Simulation summary

We ran r2SCAN ΔSCF on a Zn atom (neighbours O at 1.75 and 1.76 Å; nearest metal Zn at 2.78 Å; 2.42 Å from the defect) at an O vacancy (charge +2; the missing O was bonded to 4 Zn; nearest metals Zn at 2.3 Å, Zn at 2.4 Å, Zn at 2.6 Å, Zn at 3.3 Å and Zn at 3.4 Å) in amorphous ternary oxide containing gallium and zinc in a mole ratio of 1 to 5 (remark: not checked against measurements; a learned potential made the glass; without the cell's charged background, about 0.2 eV higher per unit of positive charge) and found that its core-level Zn 2p binding-energy shift (relative to its element's mean in the defect-free film) is 1.94 eV.
When an ordered monolayer of the phosphonic acid C6H6F9O3P (R-PO(OH)2 → RPO3H* + H*, R = 1H,1H,2H,2H-perfluorohexyl, H* on a surface anion) on clean anatase TiO₂(101) surface (molecular coverage 2.07 nm⁻², 2 per periodic cell) is calculated with rev-vdW-DF2 (remark: this kind of calculation missed its lab check; such changes were mostly too negative), the change in work function on coating (the step in the vacuum level, with no band bending) is -0.15 eV.